An atomically thin sheet of GeBiSbTe4 was studied in DFT-r2SCAN, where its mh* (harmonic average over directions) equals 0.365 m0.
Al4PAs2Sb in Pmm2 (+2% isotropic strain within the (001) plane) was studied in DFT-PBEsol (remark: doubtful), where its mh* (harmonic average over directions) equals 0.382 m0.
HfSnSi2O8 in Pm was studied in DFT-PBEsol, where its mh* (harmonic average over directions) equals 1.675 m0.
Zr2GeSiO8 in Cmm2 (in the Zr2TiSiO8 lattice) was studied in mBJ, where its mh* (harmonic average over directions) equals 2.598 m0.
Within r2SCAN+D3(BJ)-ATM, Li2In2SeS3 in C2 is found to have a mh* (harmonic average over directions) of 0.614 m0.
Within DFT-PBEsol, Li4ScNbN4 in P2/m (-2% uniaxial strain along [100]) is found to have a mh* (harmonic average over directions) of 0.467 m0, a strain energy of 2.439 meV atom⁻¹ and a uniaxial normal stress (compression negative) of -3.909 GPa.
Within DFT-PBE, Sr2HfZrO6 in P4/mbm (-1.2% isotropic strain within the (001) plane) (remark: doubtful) is found to have a mh* (harmonic average over directions) of 2.381 m0.
La2ScInO6 in P21/c (-2.4% isotropic strain within the (001) plane) was studied in vdW-DF-C09, where its mh* (harmonic average over directions) equals 1.162 m0.
Within DFT-r2SCAN, an atomically thin sheet of In6Se5S (remark: doubtful) is found to have a mh* (harmonic average over directions) of 7.916 m0.
Within PBE+D3(BJ), Ga4TeSe2S in R3m (under uniaxial strain of -1.5% in the [11-20] direction) (remark: doubtful: the gap is so narrow that the bands may be inverted) is found to have a mh* (harmonic average over directions) of 0.248 m0.
Within DFT (LDA), LaGaTe3 in P3m1 is found to have a mh* (harmonic average over directions) of 0.507 m0.
HfSnO4 in Cmmm (+1.6% isotropic strain within the (100) plane) was studied in AM05, where its mh* (harmonic average over directions) equals 1.781 m0, its strain energy equals 9.928 meV atom⁻¹ and its average in-plane stress (tensile positive) equals 7.667 GPa.
Within DFT-PBE, LiBeAs in P4/nmm is found to have a mh* (harmonic average over directions) of 0.286 m0.
Within DFT-PBE, MgO in R-3m (+1% isotropic strain within the (0001) plane) (remark: doubtful) is found to have a mh* (harmonic average over directions) of 1.398 m0.
Within DFT-PBEsol, half-Heusler YPtSb (-1% isotropic strain within the (001) plane) is found to have a mh* (harmonic average over directions) of 0.107 m0, a strain energy of 2.814 meV atom⁻¹ and an average in-plane stress (tensile positive) of -1.969 GPa.
RbKAl2F8 in Cmmm was studied in r2SCAN+rVV10 (remark: doubtful), where its mh* (harmonic average over directions) equals 3.273 m0.